We ran r²SCAN+rVV10 on the (001) surface plane of BiAsN (space group Cm, monoclinic) (Bi termination above As, from the bulk band edges) and found that its EA is 3.6 eV. When the (10-1) surface plane of Ba3NF3 (space group P21/m, monoclinic) (F termination above F and Ba, from the bulk band edges) is calculated with HSE, the EA is 0.8 eV.